Computed values

Q: What does r2SCAN give for La3Pd8Au [R3m]?
A: The unscreened plasma energy of free electrons is 1.97 eV, the least unscreened plasma energy over polarisations is 1.72 eV, the lowest plasmon is 9.84 eV, the sunlight absorbed by an opaque piece is 45 %, the daylight through a 10 nm film is 21 % and the width of hyperbolic range is 0.00 eV.

Task: estimate the r2SCAN result for YAu7Ga5 [Imm2].
Answer: colour CIELAB (L*) 88, colour CIELAB (a*) 0.00, colour CIELAB (b*) 4 and colour CIELAB (C*) 4

Q: What does r2SCAN give for Ti3GeN [Cmcm]?
A: The plasma frequency is 3.25 eV, the rms Fermi velocity is 3.40 ×10⁵ m/s, the resistivity times mean free path is 16.6 ×10⁻¹⁶ Ω m², the lowest plasma frequency is 2.21 eV, the highest plasma frequency is 4.48 eV and the resistivity times mean free path along best axis is 9.31 ×10⁻¹⁶ Ω m².

Task: estimate the r2SCAN result for PtAg [P-6m2].
Answer: unscreened plasma energy of free electrons 7.21 eV, least unscreened plasma energy over polarisations 5.69 eV, lowest plasmon 22.59 eV, plasmonic quality −ε1/ε2 at 633 nm 0.48, sunlight absorbed by an opaque piece 33 % and daylight through a 10 nm film 30 %

Q: What does r2SCAN give for hcp palladium [P63/mmc]?
A: The permittivity at 633 nm (ε1) is -13 and the permittivity at 633 nm (ε2) is 20.

Task: estimate the r2SCAN result for MgPdIn5 [P4/mmm].
Answer: states at the Fermi level 0.39 per eV per atom

Q: What does r2SCAN+U give for Cu6CoF12 [P-1]?
A: The mean Bader charge (Cu) is 1.23 e, the mean Bader charge (Co) is 1.56 e and the mean Bader charge (F) is -0.75 e.

Task: estimate the r2SCAN result for LaAg4Ga8 [I4/mmm].
Answer: states at the Fermi level per eV per atom of its element (La 5d) 0.56, states at the Fermi level per eV per atom of its element (La 4f) 0.14, states at the Fermi level per eV per atom of its element (Ag 4d) 0.064, states at the Fermi level per eV per atom of its element (Ga 4s) 0.12 and states at the Fermi level per eV per atom of its element (Ga 4p) 0.23

Q: What does r2SCAN give for PtCu4Si [C2/m]?
A: The width of hyperbolic range is 0.00 eV and the mean interband ε2 from 800 to 2500 nm is 38.

Task: estimate the r2SCAN result for Zr8Pd3In [P4/mmm].
Answer: resistivity times mean free path along worst axis 25.9 ×10⁻¹⁶ Ω m²

Task: estimate the r2SCAN+rVV10 result for C9H6N3O7Tb [P-1].
Answer: hole density of states mass 11 m_e, effective density of valence states at 300 K 9e+20 per cm³ and distance to the next valence band 0.01 eV

Q: What does r2SCAN+rVV10 give for C17H17N3O4 [P1]?
A: The electrons per atom (filled shells, N 2p) is 3.5 and the band centre from the valence band top (filled shells, N 2p) is -6.25 eV.

Q: What does r2SCAN give for SrTbCuS3 [Cmcm]?
A: The mean electron effective mass is 0.63 electron masses.

Task: estimate the HSE06 result for K(O2)4 [P1].
Answer: sizes of the largest moments within atomic spheres (O) 0.55 μB

Q: What does r2SCAN give for PbTaSe2 [P-6m2]?
A: The mean Bader basin volume (Pb) is 32.0 Å³, the mean Bader basin volume (Ta) is 14.3 Å³ and the mean Bader basin volume (Se) is 25.9 Å³.

Q: What does r2SCAN+rVV10 give for Ag2AsSe5 [P1]?
A: The elastic constant (C11) is 43.1 GPa, the elastic constant (C12) is 20.1 GPa, the elastic constant (C13) is 20.5 GPa, the elastic constant (C22) is 29.9 GPa, the elastic constant (C23) is 19.9 GPa and the elastic constant (C33) is 35.4 GPa.

Task: estimate the r2SCAN result for MnSc2ZrS6 [R3].
Answer: electron density of states mass 3.3 m_e, effective density of conduction states at 300 K 1.5e+20 per cm³, distance to the next conduction band of its spin 0.04 eV, hole mass 3.1 m_e, hole density of states mass 4.3 m_e and effective density of valence states at 300 K 2.2e+20 per cm³

Q: What does r2SCAN+rVV10 give for C2O2Cl4 [P21/c]?
A: The mean Bader charge (C) is 1.37 e, the mean Bader charge (O) is -1.14 e and the mean Bader charge (Cl) is -0.12 e.

Q: What does r2SCAN give for La3Cu2Zn3 [Cmcm]?
A: The nearest neighbours (Cu–Zn) is 2.52 Å, the nearest neighbours (La–Cu) is 2.99 Å and the nearest neighbours (La–Zn) is 3.02 Å.

Task: estimate the r2SCAN result for ZrCu6Zn6 [Immm].
Answer: elastic constant (C11) 199 GPa, elastic constant (C12) 88.5 GPa, elastic constant (C13) 86.5 GPa, elastic constant (C22) 233 GPa, elastic constant (C23) 79.2 GPa and elastic constant (C33) 223 GPa

Task: estimate the r2SCAN result for Sc2CoCuC [P4/mmm].
Answer: resistivity times mean free path along worst axis 27.1 ×10⁻¹⁶ Ω m²

Task: estimate the r2SCAN result for stannite-type copper cobalt tin selenide.
Answer: mean Bader charge (Cu) 0.43 e, mean Bader charge (Co) 0.76 e, mean Bader charge (Sn) 1.20 e and mean Bader charge (Se) -0.70 e

Q: What does r2SCAN+U give for CeFe2F8 [Cm]?
A: The distance to the next valence band of its spin is 2.21 eV and the distance to the valence top of the other spin is 0.43 eV.

Task: estimate the r2SCAN+U result for LiCuCo3O8 [C2/m].
Answer: calculated band gap 0.0 eV

Q: What does r2SCAN give for Sc2MnAuC [P4/mmm]?
A: The volume is 16 Å³ per atom.

Q: What does r2SCAN give for La2RhPt3Si4 [P-4m2]?
A: The formation energy is -1.2 eV per atom.

Q: What does r2SCAN give for luzonite-type InGa3P4?
A: The mean Bader charge (In) is 0.94 e, the mean Bader charge (Ga) is 0.92 e and the mean Bader charge (P) is -0.92 e.

Q: What does r2SCAN give for SrPd3B [Pm-3m]?
A: The reflectance (450 nm) is 45 %, the reflectance (550 nm) is 59 %, the reflectance (633 nm) is 52 % and the reflectance (650 nm) is 51 %.

Q: What does r2SCAN give for CaGe7N10 [Pc]?
A: The energy above hull is 75 meV/atom, the cohesive energy is 4.52 eV/atom and the density is 4.55 g/cm³.

Task: estimate the r2SCAN+rVV10 result for Rb3AsSe16 [Fd-3].
Answer: field gradient Vzz (As) 0.00 ×10²¹ V/m²

Task: estimate the r2SCAN result for bismuth tungsten oxide [Aea2].
Answer: mean Bader charge (Bi) 2.00 e, mean Bader charge (W) 3.11 e and mean Bader charge (O) -1.18 e

Q: What does HSE06 give for BaSrSnSe4 [Ama2]?
A: The calculated least direct gap is 2.86 eV, the calculated band gap with spin-orbit coupling is 2.72 eV and the calculated least direct gap with spin-orbit coupling is 2.72 eV.